Simulation summary

## Ba1 Ga1 O1 Sb1 (space group #31)
DFT-r2SCAN results
averaged effective mass of the heavier carrier type (electron or hole): 0.28 m0